Calculated properties

| formula | space group | system | theory | remark | activation energy for migration along [001] neglecting zero-point energy [eV] | migration energy Em along [001] including r2SCAN ZPE [eV] |
|---|---|---|---|---|---|---|
| Mo₂C | Pbcn, orthorhombic | migration of the fluorine interstitial | PBEsol on rescaled r²SCAN geometries | not checked against measurements | 0.33 | 0.33 |